ordered YIn0.5Ga0.5O3 in R3, shear strain of +1.5% between the [1-100] and [0001] directions; PET-MAD-S 1.6 (machine-learned potential); energy relative to the unstrained cell: 0.622 meV/atom; shear stress: 1.025 GPa